formula  space group  method  lowest zone-centre optic mode frequency (negative when imaginary) [1/cm]
1T-SnSe2  P-3m1  SevenNet-l3i5+D3(BJ) (machine-learned potential)  112.8